First-principles data

[r2SCAN+rVV10] antiparallel bilayer of HfSe2 with its upper layer shifted 5/12 of the cell's long diagonal from AbC CbA stacking, under a vertical pressure of 1 GPa, sites lettered from the bottom, anions in capitals, AbC AcB is at 1/3 (remark: not checked against measurements): relative enthalpy H_rel (reference: AbC AcB stacking) = 10.77 meV per unit cell, d_int (distance between the layers' facing atomic planes) = 3.102 Å, dipole potential step (upper vacuum relative to lower vacuum) = 48.7 mV
[LDA] perovskite SrTiO3 with 4 Ba for Sr in 8 formula units, one quasi-random cell, (001) film at -1% biaxial strain, space group P42mc, pseudocubic axes a ≤ b (remark: the same calculation in PBEsol on the r2SCAN+rVV10 structure missed its lab check; for one orientation of the dopants): electronic dielectric constant along a = 6.43, high-frequency dielectric constant along b = 6.43, cc component of the high-frequency dielectric tensor ε_∞ = 5.93
[PBEsol] epitaxial Ir strained to the in-plane lattice of Pd(100) (remark: the same calculation in r2SCAN+rVV10 missed its lab check on wetting): ΔE_f (ML 1) per atom vs. unstrained bulk metal, negative for wetting = 0.89 eV, ΔE per atom for adding monolayer 2 from unstrained bulk metal = -0.18 eV, ΔE per atom for adding monolayer 3 from unstrained bulk metal = 0.02 eV, energy per unit area to cover the bare substrate with one monolayer taken from the bulk metal = 1.90 J/m2, adsorption energy per atom of the first monolayer, free-atom reference (positive = exothermic) = 7.48 eV, subsurface burial energy of the first monolayer, per atom (negative if burial is favored) = -0.60 eV
[rev-vdW-DF2] GaN(0001), with NH2 on three in four of the top Ga atoms and NH3 on the rest, band of the rock of NH3 bonded to Ga (mixed with the wag of NH2 bonded to Ga; the higher in wavenumber of 2 such; 3 modes per cell), 1.0 nm² cell (remark: the slab has an unscreened polarization field): intensity-weighted band center in the harmonic approximation = 929 1/cm
[HSE06] Al-doped HfO2/SiO2 on Si(001), O atom (bonded to 2 Si at 1.62 to 1.64 Å with an angle of 157°; 2.1 Å into the amorphous SiO2 from the Si/SiO2 interface at the channel's lower face) in a stack (remark: one small model of the interface): ground-state O partial charge from intrinsic atomic orbitals = -0.92 e
[LAK on r2SCAN geometries] a-In–Ga–Zn–O with cation ratio In:Ga:Zn = 5:1:3, O atom (neighbours Ga at 1.90 Å (which has 5 O), Zn at 2.16 Å (4 O), In at 2.16 Å (5 O), Zn at 2.17 Å (5 O); 2.49 Å from the defect) at an O vacancy (charge +2; the missing O was bonded to 3 In and 1 Ga; nearest metals In at 2.3 Å, In at 2.3 Å, Ga at 2.5 Å, In at 2.6 Å and In at 3.4 Å) (remark: such values missed their lab check; a learned potential made the glass): ¹⁷O quadrupolar coupling constant C_Q = 3.57 MHz, asymmetry η_Q of the quadrupole coupling tensor = 0.72
[transition-state theory with Eckart tunneling on PW6B95-D3(BJ)//ωB97X-D3(BJ)] gas-phase reaction Hf(CH3O)3Cp + SiH3NHSiH3 → Hf(N(SiH3)2)(CH3O)3 + CpH, second reactant: a molecular model of an imide bridge; surface modeled: silicon nitride (remark: not checked against measurements): log10 of the bimolecular rate constant in cm³/(molecule·s) at 100 °C (high-pressure limit) = -30.4, log10 of the bimolecular rate constant in cm³/(molecule·s) at 200 °C (high-pressure limit) = -27.6, log10 of the bimolecular rate constant in cm³/(molecule·s) at 300 °C (high-pressure limit) = -25.6, log10 of the bimolecular rate constant in cm³/(molecule·s) at 400 °C (high-pressure limit) = -24.2
[rev-vdW-DF2] adsorbed MoOBr2 on Mo(110) (remark: this method missed its lab check on binding energies; some starts fell apart, so it may be short-lived): adsorption free energy in the harmonic approximation at 200 °C and 10 Pa = -3.80 eV, adsorption free energy in the harmonic approximation at 300 °C and 10 Pa = -3.51 eV, adsorption free energy in the harmonic approximation at 400 °C and 10 Pa = -3.22 eV
[HSE06 ΔSCF on r2SCAN geometries] InGaZnO4 in a low-density amorphous state at 5.24 g/cm³, Ga atom (with a share of the trapped electrons; neighbours O at 1.86, 1.87 and 1.91 Å; nearest metal In at 2.64 Å; 2.85 Å from the defect) at interstitial H (charge -1; as a hydroxyl; nearest metals Zn at 2.7 Å, In at 2.8 Å, Ga at 2.8 Å, In at 3.0 Å and Zn at 3.1 Å) (remark: not checked against measurements; a learned potential made the glass; metals trap two of the electrons, and in HSE06 such forms are almost never as stable as charge +1; includes a lasting rearrangement of the glass; without the cell's charged background, about 0.2 eV higher per unit of positive charge): Ga 2p chemical shift in binding energy, referenced to the average of all Ga sites in the defect-free film = -0.61 eV
[transition-state theory on HSE06-D3(BJ)//r2SCAN+rVV10] NH2/NH-terminated amorphous Si3N4 (4.3 NH2/nm², 4.3 NH/nm²), reaction RuO4 → RuO4* (in which the surface's Si-N bond parts) at a full inhibitor layer of trichloro(propyl)silane (bound by Si(nPr)Cl3 + H* → SiC3H7Cl2* + HCl; 2.6 per nm²), less one molecule per cell,, 1.16 nm² cell, gas at 10 Pa (remark: not checked against measurements; a structure isn't fully relaxed; from a constrained structure, not a true saddle; its edge-sharing tetrahedra may be unusually reactive; its electronic state is in doubt; one patch of a glass that a learned potential made; the final products' energy is unknown; the slab has a lower form; with estimated vibrations): log₁₀ of the net reaction rate per surface site (s⁻¹) at 150 °C, side reactions ignored = -38.8, log₁₀ of the net reaction rate per surface site (s⁻¹) at 250 °C, side reactions ignored = -31.3, log₁₀ of the net reaction rate per surface site (s⁻¹) at 350 °C, side reactions ignored = -26.1
[ωB97M-V/C-PCM//B3LYP-D4] the aqueous cleavage of the Ta-O bond of TaO(OH)2-OTaO(OH)2 (a cluster model of Ta2O5) by HF2⁻ with NH4⁺, 3 further explicit waters, etchant at 1 mol/L, its parts already together, a path on which the metal first binds the new group (remark: this method missed its lab check; rough, as its top isn't a saddle; the metal has fewer neighbors than in many solids, so may react far more easily than its film; the metal may hold too few waters; ωB97M-V's barriers on metals are below measured ones; forms with a further bridge, which can be much lower, were left out): overall free-energy barrier ΔG‡ (25 °C, largest climb from the reactants or any earlier minimum) = 78.8 kJ/mol, decadic logarithm of the Eyring–Polanyi rate per bond in s⁻¹ at 25 °C with the pre-formed etchant complex at 1 mol dm⁻³ = -1.0
[r2SCAN+rVV10] ZrO2, tetragonal, S.G. P42/nmc, cation sites 6.25% Al and 6.25% Ta, stress-free, one quasi-random Zr28Al2Ta2O64 cell (remark: the tetragonal cell is distorted, and is tetragonal only on average; the cell is held, and may deform if free): mean BEC of Al = 3.27 e, mean BEC of Zr = 5.39 e, mean BEC of Ta = 6.31 e, mean BEC of O = -2.66 e
[r2SCAN+rVV10] clean (100) surface of TiN, reaction Ru(PhEt)(Et-chd) → Ru(PhEt)* + Et-chd* (Ru(PhEt)(Et-chd) = (1-ethyl-1,4-cyclohexadiene)(ethylbenzene)ruthenium) at a full inhibitor layer of acetylacetone (enol) (bound by Hacac → C5H7O2* + ½ H2; 3.4 per nm²), 1.78 nm² cell (remark: not checked against measurements; a surface atom is drawn up, over an unknown barrier; from a constrained structure, not a true saddle; its electronic state is in doubt): transition-state energy relative to the separated reactants = 6.18 eV, activation energy from the adsorbed state = 6.88 eV, TS energy on the inhibited surface relative to that on the uninhibited surface, each at its best site = 6.08 eV
[rev-vdW-DF2] pristine Si(001)(2×1), band of the Si-P stretch of PH2 bonded to Si (mixed with the motion of the slab's own bonds; one mode per cell) at the reacting site after the step PH3(g) → PH2* + H* (at the two atoms of one dimer (bare Si and bare Ge)), 2.4 nm² cell (remark: the product may have lower forms): ⟨d⟩ of the stretching bonds = 2.284 Å
[r2SCAN+rVV10] (101) face of α-cristobalite (SiO2) bearing 4.9 single silanols (≡Si–OH) per square nanometre, reaction O-SiH2I* + H → O-SiH2* + HI (ligand's removal by a hydrogen atom; following O-H* + SiH2I2 → O-SiH2I* + HI; the grafted Si is bonded to one O of the surface), 1.63 nm² cell: vacuum-aligned highest occupied eigenvalue of the initial slab = -7.12 eV, slab ε_LUMO referenced to the vacuum level (before reaction) = -1.46 eV, slab HOMO energy vs. vacuum after reaction (any gas-phase product removed) = -5.40 eV, E_LUMO − E_vac of the slab after reaction, with any gaseous byproduct removed = -2.87 eV
[r2SCAN+rVV10] a 5-atom Ir cluster on bare α-MoO3(010), lowest form found, unreacted with the surface (remark: this method missed its lab check; an atom lies within the surface; rests on an intact structure that is metastable against reacting with the surface): single-atom removal energy, referenced to an isolated adatom on the surface = 1.74 eV